DFT results

Ti3FeIr2 in P4/mmm, Mg_Ti center (13-fold site), with 8.33% magnesium
functional: HSE06
density of electronic states g(E) within roughly 0.4 eV on either side of the Fermi level: 0.396 states/eV per atom

SrAu6Ge in R-3m, (11-20) surface, 6.9 Å film
functional: r²SCAN
γ_surf: 0.75 J m-2

AlB2As3 in I-4m2
functional: HSE06
computed direct band gap: 1.440 eV

Mg2IrSi2 in P4/mbm, (100) surface, 12.4 Å film
functional: HSE06
density of electronic states g(E) within roughly 0.2 eV on either side of the Fermi level: 0.313 states/eV per atom

SnGeSe2 in P21/m, 2D sheet, layer count 2
functional: r2SCAN+rVV10
ionization potential: 4.83 eV

MgZn7S7Te in P1, Vac_S× center (site 3 of 7), 32 atoms/cell
functional: HSE06
computed largest E_g near the Fermi energy: 1.821 eV
computed energy gap between occupied and unoccupied states: 1.821 eV

MgTaNi2 in P4/mmm
functional: SG4
computed bandgap energy: 0.00 eV

MoCr2 in P63/mmc
functional: PBEsol
V/N: 12.7 Å3/atom

MnCo4Ni4 in I4/mmm
functional: PET-OMat-S (machine-learned potential)
lowest q = 0 optical phonon frequency ν_opt (minus sign if imaginary): 164.9 cm-1

famatinite-type InGa3N4(100), 6.9 Å thick film
functional: HSE06
ionization potential: 5.41 eV

Ca2YAu3 in Cmmm, Au_Y× center, vs. pure elements, 24 atoms/cell
functional: PBEsol
E_form: 0.70 eV

K2HgTe2(001) in C2/m, 8.4 Å thick film
functional: PBEsol
γ_surf: 0.08 J m-2

Ca2Bi2Se5 in P-3m1, As substituting for Se (next to 3 Bi), 20% As
functional: r2SCAN+D3(BJ)
cell length a: 4.136 Å
length of lattice vector c: 16.50 Å
⟨d⟩ from the doped site to its 3 NNs: 2.788 Å
volume change per atom: -1.801 %

Sc4C3 in I-43d, Fe_Sc center, substitution level 1/16
functional: r²SCAN
net magnetic moment of the simulation cell (spin only): 3.074 Bohr magnetons
maximum site-projected spin moment: 2.251 Bohr magnetons

Mg3Nb6O11 in P-3m1, Er_Mg center (4-fold site), substitution level 1/6
functional: MACE-MPA-0 (machine-learned potential)
energy of substitution: -0.76 eV

Sc3ZnN in R-3c, (10-10) surface, 5.3 Å film
functional: HISS
computed bandgap energy: 0.00 eV